Fe₂Ir [Cmcm, orthorhombic] | PBEsol (remark: not the ground state; doubtful) | lattice constant a 2.588 Å | lattice constant b 13.22 Å | lattice constant c 4.024 Å | density 14.66 g/cm³ | mean distance to the nearest neighbour 2.486 Å | shortest distance between two atoms 2.479 Å
Zr₄VCN₄ (110) [I4mm, tetragonal], 9.0 Å thick film | PBEsol | work function 2.56 eV
Ca4ZnCu5Al2 [Amm2] | r²SCAN | density 4.513 g/cm³ | mean distance to the nearest neighbour 2.774 Å | lattice constant a 8.525 Å | lattice constant b 5.475 Å | lattice constant c 9.418 Å | mean distance from Zn to its 12 nearest neighbours 2.937 Å
Ni₆InSb [P6̄m2, hexagonal], neutral Ni monovacancy (VNi) (site 2 of 2), 24-atom supercell, referenced to the pure elements | PET-OMat-S (machine-learned potential) | formation energy 0.71 eV
K2SrCd2O4 [C2/m], (010) surface, 3.7 Å film | r²SCAN | theoretical band gap 1.94 eV
MgAgZn [P6̄m2, hexagonal], Cd-for-Zn substitution (CdZn), 1 out of 12 | HSE06 | density of states within about 0.4 eV of the Fermi level 0.232 states/eV per atom
Zr₃Ir₂NiZnAl₂ [Amm2, orthorhombic] | HSE06 | density of states within about 0.2 eV of the Fermi level 0.448 states/eV per atom
Zr2TaSe6 [C2/m], sheet, 1 layer | rVV10 | density of states within about 0.2 eV of the Fermi level 0.369 states/eV per atom